Computed values

CeIr2Si2 in I4/mmm, (001) surface, ending in Ce over Si and, on the other side, ending in Si over 2 Ir by r²SCAN => mean surface energy γ 1.51 J/m^2, mean surface stress (f<sub>xx</sub> + f<sub>yy</sub>)/2 (tension positive) 0.5 N/m
La<sub>2</sub>NiGa<sub>10</sub> in I4/mmm, (101) slab, La-terminated, with Ga beneath and, on the other side, Ga-terminated, with Ga, Ga, Ga, Ga, Ga and Ga beneath by r²SCAN => mean surface energy γ 1.00 J/m^2, mean surface stress (f<sub>xx</sub> + f<sub>yy</sub>)/2 (tension positive) 1.6 N/m
MoRu<sub>3</sub> in P-6m2, (10-11) slab, Ru-terminated, with Ru and Mo beneath and, on the other side, Ru-terminated, with Mo beneath by r²SCAN => mean surface energy γ 2.99 J/m^2, mean surface stress (f<sub>xx</sub> + f<sub>yy</sub>)/2 (tension positive) 4.1 N/m
C15 NbCo<sub>2</sub>, (110) slab, NbCo-terminated, with Co beneath and, on the other side, Co-terminated, with NbCo beneath by r²SCAN => mean surface energy γ 2.78 J/m^2, mean surface stress (f<sub>xx</sub> + f<sub>yy</sub>)/2 (tension positive) 1.8 N/m